First-principles data

- O₂Ti(B) (space group No. 12): PBEsol lowest q = 0 optical phonon frequency ν_opt (minus sign if imaginary) 120.0 1/cm, lattice thermal conductivity (κxx + κyy + κzz)/3 at 300 K 7.784 W/m-K, orientation-averaged phonon thermal conductivity at 300 K for isotopically pure material 7.801 W/m-K; vs experiment: TiO2 (P42/mnm): thermal conductivity 8.4 W/(m K) (polycrystal, 300 K, sample density 4157 kg/m3)
- tetragonal Al₂Pt₄ScTi (space group No. 123), on the lattice of ScTiNi4Al2: PBEsol lowest q = 0 optical phonon frequency ν_opt (minus sign if imaginary) 17.90 1/cm
- Ga3AlPAs3 (space group R3m), +1.2% biaxial strain in the (11-20) plane: PBEsol lowest q = 0 optical phonon frequency ν_opt (minus sign if imaginary) 49.91 1/cm
- monoclinic NiV₄ (space group No. 12): HSE06 lowest q = 0 optical phonon frequency ν_opt (minus sign if imaginary) 117.9 1/cm
- tetragonal Na₂O₄W (space group No. 121): HSE12 lowest q = 0 optical phonon frequency ν_opt (minus sign if imaginary) 123.6 1/cm
- hexagonal LiTe₂V (space group No. 194), -1% biaxial strain in the (0001) plane: BEEF-vdW (remark: doubtful: the result may have an error that comes from the set-up or the analysis) lowest q = 0 optical phonon frequency ν_opt (minus sign if imaginary) 35.23 1/cm
- tetragonal MgPd₃Zr₂ (space group No. 123): PBEsol lowest q = 0 optical phonon frequency ν_opt (minus sign if imaginary) 66.76 1/cm
- monoclinic BrCd₃I₂P (space group No. 6), +1.5% uniaxial strain along [010]: PBEsol lowest q = 0 optical phonon frequency ν_opt (minus sign if imaginary) 23.82 1/cm, mean electronic dielectric constant ε∞ 5.543, long-wavelength index of refraction (isotropic average) 2.354
- trigonal Hf₂S₄Te₂Zr (space group No. 156), at 4 GPa: r2SCAN+D3(BJ) lowest q = 0 optical phonon frequency ν_opt (minus sign if imaginary) 28.34 1/cm
- tetragonal Ba₂Ge₂RhRu (space group No. 115): HSE06 (remark: doubtful: it relaxed to a cell whose proportions differ from the given one's by over 8%) lowest q = 0 optical phonon frequency ν_opt (minus sign if imaginary) 64.01 1/cm
- tetragonal AsNb (space group No. 109), +1.2% biaxial strain in the (100) plane: r2SCAN lowest q = 0 optical phonon frequency ν_opt (minus sign if imaginary) 144.5 1/cm
- cubic NiSiTa (space group No. 216), at 10 GPa: r2SCAN lowest q = 0 optical phonon frequency ν_opt (minus sign if imaginary) 258.7 1/cm, EPC constant λ 1.329, conduction-electron mean free path at 300 K 1.507 nm
- orthorhombic AgAuNb (space group No. 67): SevenNet-0 (machine-learned potential) (remark: doubtful: it relaxed to a cell whose proportions differ from the given one's by over 8%) lowest q = 0 optical phonon frequency ν_opt (minus sign if imaginary) 37.70 1/cm
- cubic AgNi₄W (space group No. 216): HSE06 lowest q = 0 optical phonon frequency ν_opt (minus sign if imaginary) -27.03 1/cm
- rhombohedral AgAlS₂ (space group No. 166), -2.4% uniaxial strain along [1-100]: r2SCAN lowest q = 0 optical phonon frequency ν_opt (minus sign if imaginary) 65.82 1/cm
- tetragonal FHg (space group No. 139), at 4 GPa: LDA+SOC lowest q = 0 optical phonon frequency ν_opt (minus sign if imaginary) 45.90 1/cm